DFT results

Compound; Symmetry; Functional; Result
Bi3ScS6; R-3, No. 148; r²SCAN+rVV10; ΔE(VB1–VB2) 0.00 eV
Cr2(PO4)3; R-3c, No. 167; HSE06 hybrid DFT; "largest sphere-integrated Cr moment magnitude 1.63 μ_B; largest sphere-integrated O moment magnitude 0.21 μ_B"
Rb2CrCl5; P4/mmm, No. 123; r²SCAN+U+rVV10; "energy above hull (E_hull) 36 meV per atom; D_calc 2.85 g/cc"
Ni8Si2P; C2/m; r2SCAN meta-GGA; "reflectivity for light of wavelength 450 nm 49 %; reflectivity for light of wavelength 550 nm 53 %; reflectivity for light of wavelength 633 nm 53 %; reflectivity for light of wavelength 650 nm 54 %"
Ti2AgAl; P4/mmm, No. 123; r2SCAN meta-GGA; largest magnetic moment from the spin density integrated over an atomic sphere 0.75 μ_B
TiFe6P4; P-6m2, No. 187; r2SCAN meta-GGA; "mean Ti Bader volume 9.9 Å^3; mean Fe Bader volume 10.0 Å^3; mean P Bader volume 14.5 Å^3"
magnesium orthostannate; Pbam, No. 55; r2SCAN meta-GGA; E_f -2.47 eV atom⁻¹
AlI2Cl; Cm, No. 8; r²SCAN+rVV10; "number of electrons in occupied 3p states per Al atom 1.6; number of electrons in occupied 5p states per I atom 5.2; occupied I 5p band centre relative to the VBM -2.11 eV; number of electrons in occupied 3p states per Cl atom 5.5; occupied Cl 3p band centre relative to the VBM -2.90 eV"
Ba2EuTaO6; R-3, No. 148; HSE06 hybrid DFT; computed lowest direct bandgap 3.83 eV
Mn3Si2Se6; P-31c; r2SCAN meta-GGA; "∂E_g/∂p -66.4 meV/GPa; computed change in band gap per unit volumetric strain 3.00 eV; computed rate of change of the minimum vertical gap with the natural logarithm of volume 3.31 eV; logarithmic volume derivative of the magnetic moment 0.16; hydrostatic bulk modulus 45.1 GPa"
Pt2CuZn5; I4/mmm, No. 139; r2SCAN meta-GGA; "number of electrons in occupied 5d states per Pt atom 9.4; normalized first moment of the occupied Pt 5d projected density of states about E_F -3.52 eV; number of electrons in occupied 3d states per Cu atom 9.8; normalized first moment of the occupied Cu 3d projected density of states about E_F -3.31 eV; number of electrons in occupied 3d states per Zn atom 10; normalized first moment of the occupied Zn 3d projected density of states about E_F -7.75 eV"
Sr2AlSi2; C2/m, No. 12; r2SCAN meta-GGA; incompressibility 46 GPa
La6ZnGa3; P21/m, No. 11; r2SCAN meta-GGA; g(E_F) 0.76 per eV per atom
Zr6MnAu2; P-62m; r2SCAN meta-GGA; "magnitude of m_s(Zr) with SOC 0.14 μ_B; magnitude of m_s(Mn) with SOC 2.06 μ_B; total spin magnetization with SOC 0.32 μB per formula unit"
Sr2MnS2F2; P-4m2, No. 115; r2SCAN meta-GGA; hole effective mass m_h* in the (001) plane 2.5 m0
Sc2Ti2SbAs; I4mm, No. 107; r2SCAN meta-GGA; "number of electrons in occupied 5p states per Sb atom 3.9; normalized first moment of the occupied Sb 5p projected density of states about E_F -3.56 eV; number of electrons in occupied 4s states per As atom 1.6; normalized first moment of the occupied As 4s projected density of states about E_F -11.71 eV; number of electrons in occupied 4p states per As atom 4.0; normalized first moment of the occupied As 4p projected density of states about E_F -3.76 eV"
Rh2CuZn3; Cmmm, No. 65; r2SCAN meta-GGA; "G 72.5 GPa; Young's modulus 191 GPa; Poisson's ratio (μ) 0.31; D_calc 9.86 g/cc; hydrostatic bulk modulus 172 GPa; universal anisotropy 1.2"
Pd2PtBi; P4/mmm, No. 123; r2SCAN meta-GGA; "unscreened free-electron (Drude) plasma energy 4.64 eV; smallest principal value of unscreened ħω_p 4.17 eV; lowest plasmon energy 18.26 eV; solar absorptance of an opaque sample 41 %; fraction of daylight transmitted by a 10-nm-thick film 11 %; hyperbolic bandwidth 0.00 eV"
NaCuInBr6; C2, No. 5; r²SCAN+rVV10; "electron effective mass along the a axis 3.8 m0; electron effective mass along b 11 m0"
CaIr4P3; P4/mmm, No. 123; r2SCAN meta-GGA; "Ca 3d projected DOS at the Fermi level (states/eV per Ca atom) 0.16; Ir 5d projected DOS at the Fermi level (states/eV per Ir atom) 0.22; P 3p projected DOS at the Fermi level (states/eV per P atom) 0.14"
Cs2KPaS4; P2/m; r²SCAN+SOC; "SOC-induced valence-band spin splitting 0.00 meV; spin-splitting parameter α of the valence band 0.00 eV Å; SOC-induced conduction-band spin splitting 0.00 meV; spin-splitting strength α in the conduction band 0.00 eV Å"
C3H11IN2; P21/c; HSE06 hybrid DFT; computed band gap E_g 5.65 eV
Cs3Ag2MgBr9; P-3m1; HSE06 hybrid DFT; computed band gap E_g 0.00 eV
Ti4O3N; Pm-3m, No. 221; r2SCAN meta-GGA; "⟨q_Bader⟩(Ti) 1.65 e; ⟨q_Bader⟩(O) -1.54 e; ⟨q_Bader⟩(N) -1.97 e"
CsTiP2O7; P21/c, No. 14; r²SCAN+U; incompressibility 58 GPa
ytterbium; P63/mmc, No. 194; r2SCAN meta-GGA; "Yb 5d projected DOS at the Fermi level (states/eV per Yb atom) 0.73; Yb 4f projected DOS at the Fermi level (states/eV per Yb atom) 0.34"
ScAgAuIn; F-43m, No. 216; r2SCAN meta-GGA; density of states at the Fermi level with spin-orbit coupling 0.40 per eV per atom
SrMnIrGe2; I-4m2; r2SCAN meta-GGA; "number of electrons in occupied 3d states per Mn atom 5.7; normalized first moment of the occupied Mn 3d projected density of states about E_F -2.98 eV; number of electrons in occupied 5d states per Ir atom 8.2; normalized first moment of the occupied Ir 5d projected density of states about E_F -3.03 eV; number of electrons in occupied 4s states per Ge atom 1.5; normalized first moment of the occupied Ge 4s projected density of states about E_F -9.11 eV"
Sc5Ni2Te2; Pnma, No. 62; r2SCAN meta-GGA; incompressibility 76 GPa
Hf3InB; Pm-3m; r2SCAN meta-GGA; "V_zz(Hf) -62.5 ×10²¹ V/m²; η_Q(Hf) 0.00; Hf quadrupolar coupling constant C_Q (absolute value) 5093 MHz; highest-frequency Hf NQR line 1091 MHz; V_zz(In) 0.00 ×10²¹ V/m²; V_zz(B) 0.00 ×10²¹ V/m²"
Ti2TaNi9; P4/mmm; r2SCAN meta-GGA; "reflectivity for light of wavelength 450 nm 68 %; reflectivity for light of wavelength 550 nm 61 %; reflectivity for light of wavelength 633 nm 68 %; reflectivity for light of wavelength 650 nm 67 %"
LaMgNiSn2; P4/nmm, No. 129; r2SCAN meta-GGA; incompressibility 73 GPa